DFT results

| compound | space group | case | functional | remark | result | experiment |
|---|---|---|---|---|---|---|
| wurtzite-kesterite ZnAg2SiS4 | - | - | an optimally tuned hybrid with spin-orbit coupling | - | calculated VBM–CBM gap 3.5 eV | optical gap 3.28 eV |
| cubic rubidium erbium gallium fluoride (Rb2ErGaF6) | Fm-3m | - | r2SCAN+rVV10 | - | mean atomic volume 19 Å³ per atom | - |
| cubic ordered Mg0.25Zn0.75Au | Im-3m | - | r2SCAN | - | mean atomic volume 16 Å³ per atom | - |
| Na3CaCrRe3B8P16 | R3m | (0001) surface, no spin | r2SCAN | may be polar | E_surf 1.4 J m⁻² | - |
| RbAl3GeSb2 | Ama2 | - | HSE06 | - | formation energy per atom -0.2 eV per atom | - |
| Fe5AlS8 | P3m1 | - | r2SCAN+DMFT at 600 K with no U on the anions and a fixed double counting | - | T_vis of a 10 nm metal film from DMFT 54 %; calculated paramagnetic-state gap in the dynamical mean-field theory calculation of optical properties 0.0 eV; optical spectral weight ratio SW_DMFT/SW_band (0.5 eV cutoff) 90 %; DMFT absorption coefficient at 5000 nm 18.8 per μm; reflectance at a wavelength of 5000 nm from dynamical mean-field theory 75 %; flat-surface solar absorptivity calculated by DMFT 58 % | - |
| orthorhombic bismuth molybdenum oxide (Bi2MoO6) | Pca21 | - | r2SCAN+U | - | G 46 GPa; Young's modulus 103 GPa | - |
| Os2HfSi | Fm-3m | temperature: 900, bands: hse06, carriers: holes, doping: 19 | phonons at Γ and the response to a field (r2SCAN) | - | ε_s (AMSET input) 49.8; effective polar optical phonon energy 37 meV | - |
| monoclinic ordered CdAs0.5P0.5 | P21/c | - | r2SCAN+rVV10 | - | mean atomic volume 22 Å³ per atom | - |
| LiBe2AlS4 | Pna21 | - | r2SCAN | - | calculated VBM–CBM gap 4.3 eV | - |
| Cs2Rb2Se | R-3m | - | r2SCAN | the magnetic order is undecided | total magnetic moment per atom 0.0 μ_B/atom | - |
| tetragonal W2ReTc intermetallic | P42/mmc | - | r2SCAN | - | mean atomic volume 15 Å³ per atom | - |
| monoclinic zinc aluminum fluoride (ZnAlF5) | C2/c | - | r2SCAN | - | G 45 GPa; Young's modulus 111 GPa | - |
| triclinic Ag2NOF7 | P1 | - | BSE on r2SCAN | - | linear dichroism in O K-edge XAS 14.69 Mb; BSE core-exciton binding energy of the first O K-edge peak 5.0 eV | - |
| orthorhombic Ga2ZnGeN4 | Pmn21 | - | an optimally tuned hybrid (PBE-based, with a spin-orbit correction) | - | calculated direct–fundamental bandgap difference (optimally tuned hybrid functional) 0.00 eV | - |
| monoclinic Bi2O5Te | Cm | - | HSE06 with spin-orbit coupling | - | proportion of Rashba-type spin texture at the VB edge calculated with HSE06 64 % | - |
| orthorhombic magnesium tungsten oxide (Mg2WO5) | Cmcm | - | HSEsol | - | calculated VBM–CBM gap 4.0 eV | - |
| orthorhombic hafnium tin oxide (HfSnO4) | Pmn21 | - | r2SCAN | - | total magnetic moment per atom 0.0 μ_B/atom | - |
| monoclinic lithium thorium sulfide (Li2ThS3) | C2/m | - | time-dependent LDA | - | TDDFT principal electron energy-loss peak position 17.1 eV | - |
| monoclinic ordered Sn0.5Si0.5Te | Cm | - | r2SCAN+rVV10 | - | calculated lowest direct bandgap 0.31 eV | - |
| trigonal GaCd2AsS2 | P3m1 | - | r2SCAN+rVV10 | - | volumetric mass density 4.98 g/cm^3; decomposition energy (negative if stable) 15 meV atom⁻¹; cohesive energy 3.14 eV per atom | - |
| orthorhombic Ag2Au intermetallic | Immm | - | r2SCAN | - | volumetric mass density 13.17 g/cm^3; decomposition energy (negative if stable) 0 meV atom⁻¹; cohesive energy 3.12 eV per atom; N(E_F) 0.24 per eV per atom | - |
| D022 TaPd3 | I4/mmm | (112) surface | r2SCAN | - | E_surf 2.0 J m⁻² | - |
| rhombohedral In2Sb2Te5 | R-3m | - | r2SCAN+rVV10 | - | calculated VBM–CBM gap 0.5 eV | - |